First-principles data

HSE06 (partly with r2SCAN force constants) + T-matrix and Boltzmann transport gives a substitutional potassium impurity at the silicon site in β-silicon nitride (charge state -3, off-site K (interstitial–vacancy-like), free-carrier scattering neglected, defect concentration 1×10²⁰ cm⁻³, directionally averaged) (remark: the same calculation in r2SCAN missed its lab check on dopants that give free carriers; the defect's scattering is probably a little low; this method makes the pure crystal's conductivity far too high; rough, as a distortion around the defect is nearly unstable) an excess thermal resistivity at 300 K of 8.2 m K/kW.